Computed values

DFT-r2SCAN gives the (111) facet of cubic Sn₂Cu [Fm3̄m] (11.1 Å film) a mean NN distance of 2.746 Å, a film thickness measured between the outermost atomic centers of 9.263 Å and a separation of the closest pair of atoms of 2.711 Å.